First-principles data

hydrogen in-diffusion at Cu(110), without tunnelling corrections, from the most favourable site in the first 2.15 Å below the surface to the most favourable one 2.15–4.3 Å deep, 1.8 H atoms/nm²; BEEF-vdW + harmonic transition-state theory on rescaled rev-vdW-DF2 geometries and vibrations; log10 of the rate coefficient in 1/s at 200 °C 8.5; log10 of the rate coefficient in 1/s at 300 °C 9.2; log10 of the rate coefficient in 1/s at 400 °C 9.8
borophosphosilicate glass with three B and two P to 14 Si (modelled as Si28B6P4O75), reaction Si-O + H2 → Si-H + H-O of one molecule with one Si-O bond, at one 1.62 Å bond picked as typical, with the attacked Si bonded to 4 O, and the leaving O to 2 Si at an angle of 136° to the bond; transition-state theory on r²SCAN+rVV10 (remark: not checked against measurements; the glass is a bond-switching model; may be several orders of magnitude too high; no tunnelling or back reaction); log10 of the first-order rate constant in s⁻¹ at 25 °C for a molecule adjacent to the bond -27.9; common logarithm of the rate per bond in s⁻¹ at sorption equilibrium with 1 bar of gas at 25 °C -37.3
upward diffusion of subsurface nitrogen at the Al/Sc-terminated (111) facet of Al$_{3}$Sc, most weakly bound atom of a 4.6 atoms/nm² N adlayer (4 per cell), the rest remaining adsorbed, from its most stable site at a depth of 2.15–4.3 Å to its most stable subsurface site within 2.15 Å of the surface; rev-vdW-DF2 + harmonic transition-state theory (remark: not checked against measurements); log10 of the rate coefficient in 1/s at 200 °C 1.9; log10 of the rate coefficient in 1/s at 300 °C 3.8; log10 of the rate coefficient in 1/s at 400 °C 5.2
inward diffusion of N at the stepped Ir(211) surface, 1.4 N atoms/nm², from its most stable site on the surface to that up to 2.15 Å deep; BEEF-vdW + harmonic transition-state theory on rescaled rev-vdW-DF2 geometries and vibrations; log10 of the rate coefficient in 1/s at 200 °C -12.0; log10 of the rate coefficient in 1/s at 300 °C -7.7; log10 of the rate coefficient in 1/s at 400 °C -4.7
the gas-phase reaction SiH3CH3 → CH4 + SiH2; transition-state theory on PBE0-D3(BJ) with Lindemann falloff (remark: the same calculation in ωB97M-V missed its lab check on main-group rates); log10 k(T, p) in s⁻¹ for T = 300 °C, p = 100 Pa, bath gas N$_{2}$ -12.4
H diffusion into the Al/Ni-terminated NiAl(110) surface, the most weakly bound atom of an adsorbed layer of 10.0 H atoms/nm² (7 per cell), with the others left on the surface, from its most stable site on the surface to that up to 2.15 Å deep, no tunneling; RPBE + harmonic transition-state theory on rescaled rev-vdW-DF2 geometries and vibrations (remark: not checked against measurements); log10 of the rate coefficient in 1/s at 200 °C 1.7; log10 of the rate coefficient in 1/s at 300 °C 3.7; log10 of the rate coefficient in 1/s at 400 °C 5.1
amorphous hydrogenated silicon carbide (a-SiC:H) containing 42 at.% hydrogen (Si$_{40}$C$_{44}$H$_{60}$ model), reaction Si-CH3 + HF → Si-F + CH4 of one molecule with one Si-CH3 bond, at one 1.88 Å bond picked for a low transition state, with the attacked Si bonded to 2 C and 2 Si, and the leaving C to 3 H and 1 Si at angles of 108°, 109° and 114° to the bond; transition-state theory on r²SCAN+rVV10 (remark: not checked against measurements; the glass is a bond-switching model; may be several orders of magnitude too high; no tunnelling or back reaction); log10 of the first-order rate constant in s⁻¹ at 25 °C for a molecule adjacent to the bond -10.4; common logarithm of the rate per bond in s⁻¹ at sorption equilibrium with 1 bar of gas at 25 °C -13.5
gas-phase reaction Al(CH3CH(CH2)CH3)Br2 → AlHBr2 + CH3C(CH2)CH3; transition-state theory on ωB97M(2)//PBE0-D3(BJ) with Lindemann falloff (remark: the same calculation in ωB97M-V missed its lab check on main-group rates); log10 k(T, p) in s⁻¹ for T = 300 °C, p = 100 Pa, bath gas N$_{2}$ 1.2
low-k organosilicate glass (SiCOH) with a 1:3 CH3:Si ratio (Si$_{30}$C$_{10}$O$_{55}$H$_{30}$ supercell), reaction Si-O + H2 → Si-H + H-O of one molecule with one Si-O bond, one representative site, d(Si–O) = 1.6 Å, ∠Si–O–Si = 164°, attacked Si bound to 4 O, leaving O to 2 Si; transition-state theory on r²SCAN+rVV10 (remark: not checked against measurements; the glass is a bond-switching model; may be several orders of magnitude too high; no tunnelling or back reaction); log10 of the first-order rate constant in s⁻¹ at 25 °C for a molecule adjacent to the bond -35.5; common logarithm of the rate per bond in s⁻¹ at sorption equilibrium with 1 bar of gas at 25 °C -40.1
organosilicate glass (SiCOH) with two methyl groups to three Si (modelled as Si27C18O45H54), reaction Si-O + NH3 → Si-NH2 + H-O of one molecule with one Si-O bond, at one 1.63 Å bond picked for a low transition state, with the attacked Si bonded to 4 O, and the leaving O to 2 Si at an angle of 126° to the bond; transition-state theory on r²SCAN+rVV10 (remark: not checked against measurements; the glass is a bond-switching model; may be several orders of magnitude too high; no tunnelling or back reaction); log10 of the first-order rate constant in s⁻¹ at 25 °C for a molecule adjacent to the bond -11.6; common logarithm of the rate per bond in s⁻¹ at sorption equilibrium with 1 bar of gas at 25 °C -11.8
gas-phase reaction Si(CH3)3(N(CH3)2) → Si(CH2)(CH3)(N(CH3)2) + CH4; transition-state theory on ωB97M-V//PBE0-D3(BJ) with Lindemann falloff (remark: this method missed its lab check on main-group rates); log10 k(T, p) in s⁻¹ for T = 300 °C, p = 100 Pa, bath gas N$_{2}$ -18.3
hydrogenated amorphous silicon carbonitride (SiCN:H) with 39% H (modelled as Si36N22C28H54), reaction Si-N + HF → Si-F + H-N of one molecule with one Si-N bond, at one 1.77 Å bond picked as typical, with the attacked Si bonded to 1 N and 3 C, and the leaving N to 3 Si at angles of 113° and 119° to the bond; transition-state theory on r²SCAN+rVV10 (remark: not checked against measurements; the glass is a bond-switching model; may be several orders of magnitude too high; the highest of 2 saddles; no tunnelling or back reaction); log10 of the first-order rate constant in s⁻¹ at 25 °C for a molecule adjacent to the bond -12.3; common logarithm of the rate per bond in s⁻¹ at sorption equilibrium with 1 bar of gas at 25 °C -12.3
gas-phase reaction CH3CH(CH3)NH2 → CH3CHCH2 + NH3; transition-state theory on PBE0-D3(BJ) with Lindemann falloff (remark: the same calculation in ωB97M-V missed its lab check on main-group rates); log10 k(T, p) in s⁻¹ for T = 300 °C, p = 100 Pa, bath gas N$_{2}$ -11.9
sulfur in-diffusion at Rh(111), sulfur coverage 1.8 nm⁻², from the most favorable site on the surface to the most favorable one at most 2.15 Å beneath it; r²SCAN+rVV10 + harmonic transition-state theory on rescaled rev-vdW-DF2 geometries and vibrations (remark: not checked against measurements; the slab may have a lower magnetic state; the saddle leads to a state with a displaced host atom); log10 of the rate coefficient in 1/s at 200 °C -16.0; log10 of the rate coefficient in 1/s at 300 °C -11.0; log10 of the rate coefficient in 1/s at 400 °C -7.5
fluorine in-diffusion at Al(111), 2.0 F/nm², most stable site at depth ≤ 2.15 Å → most stable site at 2.15–4.3 Å depth; r²SCAN+rVV10 + harmonic transition-state theory on rescaled rev-vdW-DF2 geometries and vibrations (remark: not checked against measurements); log10 of the rate coefficient in 1/s at 200 °C 3.5; log10 of the rate coefficient in 1/s at 300 °C 5.1; log10 of the rate coefficient in 1/s at 400 °C 6.1
Zr$_{2}$Al$_{2}$O$_{7}$ in the amorphous state, reaction Al-O + NH3 → Al-NH2 + H-O of one molecule with one Al-O bond, local geometry of one site picked for a low-energy final state: 1.79 Å bond from the attacked Al (4 O ligands) to the leaving O (bound to 2 Al and 1 Zr, angles to the bond 112° and 135°); transition-state theory on r²SCAN+rVV10 (remark: not checked against measurements; a learned potential made the glass; other bonds change too; the search is unsure in glasses with a metal; includes the molecule's move from another atom, where it may react more easily; rough, as the saddle's unstable mode wasn't resolved; the attacked bond doesn't fully break; no tunnelling or back reaction); log10 of the first-order rate constant in s⁻¹ at 400 °C for a molecule adjacent to the bond 6.7; log10 of the first-order rate constant in s⁻¹ at 900 °C for a molecule adjacent to the bond 9.7